First-principles data

Within TASK, O-deficient site (V_O) with added N close to the a-La2O3/a-SiO2 interface (within non-crystalline La2O3, 1.8 Å from interface no. 1) (remark: one site in one model; a metastable level in HSE06; includes a wider rearrangement of the stack; the same calculation in HSE06 missed its lab check) is found to have a (+2/+1) charge transition level above the a-La2O3 VBM of 1.18 eV and a (+1/0) charge transition level above the a-La2O3 VBM of 2.32 eV.